Calculated properties

r2SCAN meta-GGA gives U5Ge4 [P63/mcm] a U 6d orbital occupancy per atom of 2.6, a DOS-weighted average of E − EF over occupied U 6d states of -2.50 eV, a U 5f orbital occupancy per atom of 2.9, a DOS-weighted average of E − EF over occupied U 5f states of -0.66 eV, a Ge 4s orbital occupancy per atom of 1.2 and a DOS-weighted average of E − EF over occupied Ge 4s states of -8.12 eV.